Simulation summary

(110) zinc-blende indium phosphide surface (space group F-43m), 12.5 Å thin film by GGA-PBE (remark: doubtful: it includes the strain energy of another functional's geometry) → E_surf 0.62 J m-2; vs experiment: surface energy 0.86 J/m² ((110) face, fracture surface energy)
HgZn4Se4Te (space group Imm2), (100) surface, 4.2 Å film by GGA-PBE → E_surf 0.18 J m-2
(100) zirconium germanate surface (space group Cmmm), 6.5 Å thin film by rigid-ion Morse (force field) → E_surf 2.21 J m-2
epsilon-FeSi (space group P213), (001) surface, 6.7 Å film by GGA-PBE (remark: doubtful) → E_surf 2.41 J m-2